Calculations on Sc4IrCu3 [R-3m] with DFT (r2SCAN) yield a formation energy of -0.51 eV/atom.
Calculations on As2PbZn2 [P-3m1] with DFT (r2SCAN) yield a formation energy of -0.20 eV/atom.